Q: What does Boltzmann equation in r2SCAN+rVV10 give for SSc2Se2 in R-3m, No. 166 (temperature: 300)?
A: The orientation-averaged phonon thermal conductivity at room temperature from r²SCAN Boltzmann transport calculations is 5.46 W/m-K, the worst-direction phonon thermal conductivity kph at room temperature (Boltzmann transport, r2SCAN) is 1.20 W/m-K, the maximum-to-minimum directional phonon thermal conductivity ratio at room temperature from vdW-corrected r²SCAN is 6.3, the average frequency-normalised phonon broadening at room temperature from r2SCAN including dispersion interactions is 1.6 % and the ratio of coherence conductivity κc to total lattice thermal conductivity κL at room temperature (BTE with the r2SCAN functional) is 2.00 %.

Task: estimate the Boltzmann equation in r2SCAN result for AlB2O6Y in R-3, No. 148 (temperature: 300).
Answer: orientation-averaged phonon thermal conductivity at room temperature from r²SCAN Boltzmann transport calculations 11.64 W/m-K, worst-direction phonon thermal conductivity kph at room temperature (Boltzmann transport, r2SCAN) 9.89 W/m-K, ratio of maximum to minimum directional lattice thermal conductivity at room temperature from the Boltzmann transport equation with the r2SCAN functional 1.27, mean relative phonon linewidth at room temperature (BTE, r2SCAN) 1.33 % and ratio of coherence conductivity κc to total lattice thermal conductivity κL at room temperature (BTE with the r2SCAN functional) 3.21 %

Q: What does Boltzmann equation in r2SCAN give for AgCsIn2Te4 in C2/c, No. 15 (temperature: 300)?
A: The orientation-averaged phonon thermal conductivity at room temperature from r²SCAN Boltzmann transport calculations is 0.32 W/m-K, the worst-direction phonon thermal conductivity kph at room temperature (Boltzmann transport, r2SCAN) is 0.22 W/m-K, the ratio of maximum to minimum directional lattice thermal conductivity at room temperature from the Boltzmann transport equation with the r2SCAN functional is 1.83, the mean phonon Γ/ω (r2SCAN, 300 K) is 4.2 % and the r2SCAN coherence fraction κC/(κP + κC) at room temperature is 43 %.

Task: estimate the Boltzmann equation in r2SCAN+rVV10 result for AgAlSe2 in P212121 (temperature: 300).
Answer: orientation-averaged phonon thermal conductivity at room temperature from r²SCAN Boltzmann transport calculations 0.34 W/m-K, worst-direction phonon thermal conductivity kph at room temperature (Boltzmann transport, r2SCAN) 0.32 W/m-K, ratio of maximum to minimum directional lattice thermal conductivity at room temperature from the Boltzmann transport equation with the r2SCAN functional 1.12, average frequency-normalised phonon broadening at room temperature from r2SCAN including dispersion interactions 7.0 % and off-diagonal share of the phonon thermal conductivity at room temperature (r2SCAN including dispersion interactions) 61 %

Task: estimate the Boltzmann equation in r2SCAN result for Ag5CrGa5Mn4Te15 in Cm, No. 8 (temperature: 300) (remark: without scattering by spins).
Answer: orientation-averaged phonon thermal conductivity at room temperature from r²SCAN Boltzmann transport calculations 1.19 W/m-K, worst-direction phonon thermal conductivity kph at room temperature (Boltzmann transport, r2SCAN) 0.93 W/m-K and ratio of maximum to minimum directional lattice thermal conductivity at room temperature from the Boltzmann transport equation with the r2SCAN functional 1.44

Task: estimate the Boltzmann equation in r2SCAN result for AlBN2 in I-42d, No. 122 (temperature: 300, grain: 20).
Answer: orientation-averaged phonon thermal conductivity at room temperature from r²SCAN Boltzmann transport calculations 113.22 W/m-K, worst-direction phonon thermal conductivity kph at room temperature (Boltzmann transport, r2SCAN) 99.39 W/m-K, ratio of maximum to minimum directional lattice thermal conductivity at room temperature from the Boltzmann transport equation with the r2SCAN functional 1.21, mean relative phonon linewidth at room temperature (BTE, r2SCAN) 0.22 %, ratio of coherence conductivity κc to total lattice thermal conductivity κL at room temperature (BTE with the r2SCAN functional) 0.49 % and isotropically averaged lattice contribution to the thermal conductivity for a crystallite size of 20 nm at room temperature (DFT, r2SCAN) 20.1 W/m-K

Task: estimate the Boltzmann equation in r2SCAN result for CsGaP2 in P21, No. 4 (temperature: 300).
Answer: orientation-averaged phonon thermal conductivity at room temperature from r²SCAN Boltzmann transport calculations 1.74 W/m-K, worst-direction phonon thermal conductivity kph at room temperature (Boltzmann transport, r2SCAN) 0.80 W/m-K, ratio of maximum to minimum directional lattice thermal conductivity at room temperature from the Boltzmann transport equation with the r2SCAN functional 2.81, mean relative phonon linewidth at room temperature (BTE, r2SCAN) 1.42 % and ratio of coherence conductivity κc to total lattice thermal conductivity κL at room temperature (BTE with the r2SCAN functional) 2.44 %

Task: estimate the Boltzmann equation in r2SCAN result for C10MgSi10 in P3m1, No. 156 (temperature: 300).
Answer: orientation-averaged phonon thermal conductivity at room temperature from r²SCAN Boltzmann transport calculations 114.40 W/m-K, worst-direction phonon thermal conductivity kph at room temperature (Boltzmann transport, r2SCAN) 51.15 W/m-K, ratio of maximum to minimum directional lattice thermal conductivity at room temperature from the Boltzmann transport equation with the r2SCAN functional 2.85, mean relative phonon linewidth at room temperature (BTE, r2SCAN) 0.22 % and ratio of coherence conductivity κc to total lattice thermal conductivity κL at room temperature (BTE with the r2SCAN functional) 0.26 %

Q: What does Boltzmann equation in r2SCAN+rVV10 give for Cu2HgSiTe4 in I-42m (temperature: 300)?
A: The orientation-averaged phonon thermal conductivity at room temperature from r²SCAN Boltzmann transport calculations is 2.61 W/m-K, the worst-direction phonon thermal conductivity kph at room temperature (Boltzmann transport, r2SCAN) is 2.13 W/m-K, the ratio of maximum to minimum directional lattice thermal conductivity at room temperature from the Boltzmann transport equation with the r2SCAN functional is 1.34, the mean relative phonon linewidth at room temperature (BTE, r2SCAN) is 2.14 % and the ratio of coherence conductivity κc to total lattice thermal conductivity κL at room temperature (BTE with the r2SCAN functional) is 3.23 %.

Task: estimate the Boltzmann equation in r2SCAN+rVV10 result for BaC2Ni in P41, No. 76 (temperature: 300).
Answer: orientation-averaged phonon thermal conductivity at room temperature from r²SCAN Boltzmann transport calculations 2.64 W/m-K, worst-direction phonon thermal conductivity kph at room temperature (Boltzmann transport, r2SCAN) 2.21 W/m-K, ratio of maximum to minimum directional lattice thermal conductivity at room temperature from the Boltzmann transport equation with the r2SCAN functional 1.59, mean relative phonon linewidth at room temperature (BTE, r2SCAN) 4.59 % and ratio of coherence conductivity κc to total lattice thermal conductivity κL at room temperature (BTE with the r2SCAN functional) 9.75 %

Task: estimate the Boltzmann equation in r2SCAN result for ScSbO4 in P2/c (temperature: 300).
Answer: orientation-averaged phonon thermal conductivity at room temperature from r²SCAN Boltzmann transport calculations 15.87 W/m-K, worst-direction phonon thermal conductivity kph at room temperature (Boltzmann transport, r2SCAN) 14.58 W/m-K, ratio of maximum to minimum directional lattice thermal conductivity at room temperature from the Boltzmann transport equation with the r2SCAN functional 1.24, mean relative phonon linewidth at room temperature (BTE, r2SCAN) 1.01 % and ratio of coherence conductivity κc to total lattice thermal conductivity κL at room temperature (BTE with the r2SCAN functional) 2.07 %

Q: What does Boltzmann equation in r2SCAN give for MgSn(BO3)2 in R-3 (temperature: 300)?
A: The orientation-averaged phonon thermal conductivity at room temperature from r²SCAN Boltzmann transport calculations is 15.62 W/m-K, the lattice thermal conductivity along the least conductive direction at room temperature (r2SCAN) is 12.2 W/m-K, the ratio of maximum to minimum directional lattice thermal conductivity at room temperature from the Boltzmann transport equation with the r2SCAN functional is 1.43, the mean relative phonon linewidth at room temperature (BTE, r2SCAN) is 0.79 % and the ratio of coherence conductivity κc to total lattice thermal conductivity κL at room temperature (BTE with the r2SCAN functional) is 1.58 %.

Task: estimate the Boltzmann equation in r2SCAN result for AgAsNaSb in Pna21, No. 33 (temperature: 300).
Answer: orientation-averaged phonon thermal conductivity at room temperature from r²SCAN Boltzmann transport calculations 0.78 W/m-K, worst-direction phonon thermal conductivity kph at room temperature (Boltzmann transport, r2SCAN) 0.62 W/m-K, ratio of maximum to minimum directional lattice thermal conductivity at room temperature from the Boltzmann transport equation with the r2SCAN functional 1.55, mean relative phonon linewidth at room temperature (BTE, r2SCAN) 5.34 % and ratio of coherence conductivity κc to total lattice thermal conductivity κL at room temperature (BTE with the r2SCAN functional) 16.47 %

Q: What does Boltzmann equation in r2SCAN give for Mg2N2Zn in R-3m, No. 166 (temperature: 300, grain: 20)?
A: The orientation-averaged phonon thermal conductivity at room temperature from r²SCAN Boltzmann transport calculations is 38.48 W/m-K, the worst-direction phonon thermal conductivity kph at room temperature (Boltzmann transport, r2SCAN) is 34.99 W/m-K, the ratio of maximum to minimum directional lattice thermal conductivity at room temperature from the Boltzmann transport equation with the r2SCAN functional is 1.30, the mean relative phonon linewidth at room temperature (BTE, r2SCAN) is 0.64 %, the ratio of coherence conductivity κc to total lattice thermal conductivity κL at room temperature (BTE with the r2SCAN functional) is 0.34 % and the isotropically averaged lattice contribution to the thermal conductivity for a crystallite size of 20 nm at room temperature (DFT, r2SCAN) is 8.9 W/m-K.

Task: estimate the Boltzmann equation in r2SCAN result for Ga4O8Sn in C2/m, No. 12 (temperature: 300).
Answer: orientation-averaged phonon thermal conductivity at room temperature from r²SCAN Boltzmann transport calculations 13.55 W/m-K, lattice thermal conductivity along the least conductive direction at room temperature (r2SCAN) 8.47 W/m-K, lattice thermal conductivity anisotropy κ_max/κ_min at room temperature (r2SCAN) 2.4, mean phonon Γ/ω (r2SCAN, 300 K) 1.4 % and ratio of coherence conductivity κc to total lattice thermal conductivity κL at room temperature (BTE with the r2SCAN functional) 3.00 %

Task: estimate the Boltzmann equation in r2SCAN+rVV10 result for Cd4P3Sb in Pc, No. 7 (temperature: 300).
Answer: orientation-averaged phonon thermal conductivity at room temperature from r²SCAN Boltzmann transport calculations 0.85 W/m-K, worst-direction phonon thermal conductivity kph at room temperature (Boltzmann transport, r2SCAN) 0.75 W/m-K, ratio of maximum to minimum directional lattice thermal conductivity at room temperature from the Boltzmann transport equation with the r2SCAN functional 1.29, mean relative phonon linewidth at room temperature (BTE, r2SCAN) 2.98 % and ratio of coherence conductivity κc to total lattice thermal conductivity κL at room temperature (BTE with the r2SCAN functional) 16.37 %